Computed values

HSE06 on r2SCAN+rVV10 geometries gives a free-standing (001) slab of tetragonal (P42/nmc) HfO2 with 2 cation layers (indexed with a = 3.6 Å, b = 3.6 Å, c = 5.2 Å, 2 × (O → 2 F) per 25 Å² surface cell on each side) (remark: not checked against measurements; the film left that phase as it relaxed, and what it became depends on the search; the bare film was held to its symmetry) a ΔE per O → 2 F exchange vs. the bare slab (HF in, H2O out, negative if favorable) of -2.067 eV.

r2SCAN+rVV10 gives the band of the bend of OH bonded to Si (mixed with the motion of the slab's own bonds; Si-O stretch of OH bonded to Si; the higher in wavenumber of 2 such; 3 modes per cell) at the reacting site before the step O-H* + Mo(NtBu)2(NMe2)2 → O-Mo(NtBu)2(NMe2)* + HNMe2 on OH-terminated α-cristobalite SiO2(101) with 4.9 single Si-OH groups per nm² (simulation cell of 1.6 nm²) a share of the assigned vibration in the band of 60 %.

r2SCAN+rVV10 predicts that an O atom (in C4H10AlO; bonded to C and Al, and to Ir of the surface) of reacted AlMe2(OiPr) (split into C4H10AlO (on Ir and O) and CH3 (on O)) on Ir(111)-(2×2) with 0.25 ML of O in fcc sites (coverage 0.98 × 10¹⁴ cm⁻²) (remark: other products may be lower) has a bonded O–C distance of 1.44 Å, a bonded O–Al distance of 1.79 Å, a distance from adsorbate O to the bonded surface Ir atom of 2.15 Å and a height above the topmost non-hydrogen atom of the adsorbate-free surface of 0.9 Å.

B2GP-PLYP-D3(BJ)//ωB97X-D3(BJ) gives gaseous GeMeI3 (name: triiodo(methyl)germane) (remark: not checked against measurements) a first vertical ionization energy of 9.28 eV, an IE_ad (rearranged cation structure) of 8.87 eV and an adiabatic electron affinity (EA_a) of 1.91 eV.

DFT-PBEsol gives a substitutional S impurity at the P site in zinc-blende aluminium phosphide (No. 216) (charge state +1) a S self-force constant (same in all directions) of 7.7 eV/Å².

LAK on r2SCAN geometries gives an O atom (bonded to 1 In, 2 Ga and 1 Zn; to 1 In and 2 Ga without the defect; 3.67 Å from the defect) at an O vacancy holding one H (charge -1; as H on metal; the missing O was bonded to 1 In, 1 Ga and 2 Zn; nearest metals Ga at 1.9 Å, Zn at 2.1 Å, In at 2.3 Å, Ga at 2.4 Å and Zn at 2.5 Å) in melt-quenched amorphous InGaZnO4 (quench rate 270 K/ps) (remark: such values missed their lab check; a learned potential made the glass; metals trap two of the electrons, and in HSE06 such forms are almost never as stable as charge +1) a ¹⁷O NMR quadrupolar coupling parameter C_Q of 2.03 MHz.

r2SCAN-D4/SMD//B3LYP-D4 with 12 explicit outer waters gives the aqueous half-reaction [MoO4]²⁻ + 2 H2O + H⁺ + e⁻ ⇌ [MoO(OH)5]²⁻ (remark: the method's mean absolute error on like measurements is 0.30 V) a standard redox potential (vs. SHE) of -0.97 V.

RPBE//r2SCAN+rVV10 predicts that the ligand transfer F* + SiCl3(CH3) → Cl* + SiFCl2(CH3), which hands Cl to a top Zn atom (originally bonded to 4 F and 1 O) on (10-10) surface of fluorinated wurtzite-type ZnO, 11.9 F atoms/nm² (cell area 1.34 nm²) (remark: r2SCAN+rVV10 missed its lab check on barriers; the surface is metastable, as it has a lower form) has an activation energy from the adsorbed state of 0.82 eV, a TS energy relative to separated reactants of 1.23 eV, a reverse activation energy from the adsorbed products of 0.81 eV and an overall activation barrier including product desorption (maximum energy increase from any state to a subsequent one) of 1.23 eV.